Gd1 P1 S1 Se3 (#2)
functional: r2SCAN+rVV10 shifted to the HSE06 gap
static index of refraction (electronic only): 2.51
electronic dielectric constant: 6.30
RI at 589 nm: 2.70
zero-frequency electronic birefringence Δn(0): 0.183
refractive-index anisotropy at 589 nm: 0.214
direct-transition absorption onset at α = 1 × 10⁴ cm⁻¹: 2.74 eV

Ir3 Rh1 Ti4 (#139)
functional: DFT (r2SCAN)
principal component of the electric field gradient at the titanium site: 0.53 ×10²¹ V/m²
η of the EFG at Ti: 0.29
Ti NQCC (absolute value): 3.19 MHz
Ti NQR frequency ν_NQR (highest line): 0.678 MHz
principal component of the electric field gradient at the rhodium site: 5.51 ×10²¹ V/m²
η of the EFG at Rh: 0.00

α-uranium
functional: DFT (r2SCAN)
formation enthalpy: 0.00 eV/atom

In1 Zn2 Zr3 (#123)
functional: DFT (r2SCAN)
NN Zr–Zn separation: 2.90 angstrom
NN Zr–In separation: 3.13 angstrom